Formula	Symmetry	System	Functional	Film refractive index at 193 nm	Film extinction coefficient at 193 nm
BaFe$_{2}$S$_{3}$	Pmc2$_{1}$, no. 26	gap: HSE06, wavelength: 193, period: 100, width: 30, height: 150	r²SCAN with the gap of HSE06, with independent particles	2.23	1.28